First-principles data

a-SiO₂ (4.1 OH/nm²), reaction O-H* + Ru(PhEt)(Et-chd) → O-Ru(PhEt)(Et-chd·H)* (Ru(PhEt)(Et-chd) = (1-ethyl-1,4-cyclohexadiene)(ethylbenzene)ruthenium) at a full inhibitor layer of butylphosphonic acid (bound by BuPO3H2 + OH* → PC4H10O3* + H2O; 3.4 per nm²), less one molecule per cell,, at a gas pressure of 10 Pa, in a 1.45 nm² simulation cell by transition-state theory on HSE06-D3(BJ)//r2SCAN+rVV10 (remark: not checked against measurements; a spectator ligand has slipped on or left its metal; an unconfirmed saddle; one patch of a glass that a learned potential made; the slab has a lower form; with estimated vibrations) => lg(k/s⁻¹) for the reaction starting from the adsorbed state, 250 °C -6.0